When the (110) surface of CrFeCoZn (F-43m) (4.1 Å film) is calculated with GGA-PBEsol, the spin polarization ratio near the Fermi energy is 15.95 % and the maximum local spin moment is 2.600 Bohr magnetons.
We ran GGA-PBE on Vac_{W}⁰ in WIrO4 (I4_1md, tetragonal) (24-atom cell) and found that its density of electronic states g(E) within roughly 0.4 eV on either side of the Fermi level is 0.396 states/eV per atom.